DFT results

Formula	System	Theory	Remark	Initial-state gallium 1s core-electron binding energy minus its mean value in the film without defects [eV]	Ga 1s BE shift (initial state only, same atom, defective minus pristine) [eV]
amorphous-phase InGaZnO4	Ga atom (bonded to 4 O; 3.30 Å from the defect) at an O vacancy holding one H (charge +1; as H on metal; the missing O was bonded to 1 Ga and 2 Zn; nearest metals Ga at 1.7 Å, Zn at 2.2 Å, Zn at 2.3 Å, Ga at 3.2 Å and Ga at 3.4 Å)	r2SCAN meta-GGA	not checked against measurements; a learned potential made the glass; without the cell's charged background, about 0.2 eV higher per unit of positive charge; with the core hole its sign may differ	-0.03	0.17
a-In–Ga–Zn–O with cation ratio In:Ga:Zn = 1:3:2	Ga atom (bonded to 5 O; 2.57 Å from the defect) at interstitial H (charge -1; as H on metal; nearest metals Zn at 1.9 Å, In at 1.9 Å, Ga at 2.6 Å, In at 2.8 Å and Zn at 2.8 Å)	r2SCAN meta-GGA	not checked against measurements; a learned potential made the glass; usually not the lowest form at this charge; includes a lasting rearrangement of the glass; without the cell's charged background, about 0.2 eV higher per unit of positive charge; with the core hole its sign may differ	-0.01	0.07
amorphous Ga2O3	Ga atom (with a share of the trapped electrons; neighbours O at 1.90, 1.95 and 2.06 Å; nearest metal Ga at 2.63 Å; 1.64 Å from the defect) at an O vacancy (charge 0; the missing O was bonded to 2 Ga; nearest metals Ga at 1.3 Å, Ga at 1.6 Å, Ga at 3.0 Å, Ga at 3.5 Å and Ga at 3.7 Å)	r2SCAN meta-GGA	not checked against measurements; a learned potential made the glass; includes a lasting rearrangement of the glass; with the core hole its sign may differ	0.69	0.50
amorphous Ga-Zn oxide (Ga:Zn = 2:1)	Ga atom (neighbours O at 1.85, 1.93, 2.02 and 2.03 Å; H at 1.61 Å; nearest metal Ga at 2.72 Å; 1.61 Å from the defect) at an O vacancy holding one H (charge +1; as H on metal; the missing O was bonded to 3 Ga; nearest metals Ga at 1.9 Å, Ga at 2.4 Å, Ga at 2.6 Å, Ga at 3.0 Å and Zn at 3.3 Å)	r2SCAN meta-GGA	not checked against measurements; a learned potential made the glass; includes a lasting rearrangement of the glass; without the cell's charged background, about 0.2 eV higher per unit of positive charge; with the core hole its sign may differ	-0.78	-0.35